Calculated properties

## Hg(C2H3N3)(OH)(H2O)⁺ (aq), T-shaped, singlet, ligand bound by 1 ring N, protonated at ring N; ligand, in any protonation state: 1,2,4-triazole
B3LYP-D4/C-PCM with no outer waters results
Hg–N(ring) distance: 2.066 Å
d(Hg–OH): 1.996 Å
d(Hg–OH2): 2.719 Å

## [Hg(C3H4N2)(H2O)5]²⁺ complex in water, distorted octahedral, singlet, ligand bound by 1 ring N, protonated at ring N; ligand, in any protonation state: imidazole
B3LYP-D4/C-PCM with no outer waters results
Hg–N(ring) distance: 2.128 Å
shortest Hg–OH2 bond length: 2.258 Å
maximum Hg–O(water) bond length: 2.601 Å